Calculated properties

1. monoclinic RbSrPS4 (No. 11): r2SCAN+rVV10 theoretical minimum direct energy gap 2.94 eV
2. orthorhombic Cs2BrClF8 (No. 71): HSE06 hybrid DFT theoretical minimum direct energy gap 5.21 eV, theoretical band gap with SOC 5.21 eV